Q: What does DFT-HSE06 give for oxygen vacancy with 2 incorporated hydrogen atoms near the interface of amorphous La₂O₃ on amorphous SiO₂ (0.5 Å from interface 1 on the amorphous La₂O₃ side) (remark: one site in one model; a metastable level; its depth differs with its charge; this method missed its lab check)?
A: The thermodynamic charge-state transition energy (+1/0) measured from the valence band top of amorphous La₂O₃ is 2.28 eV.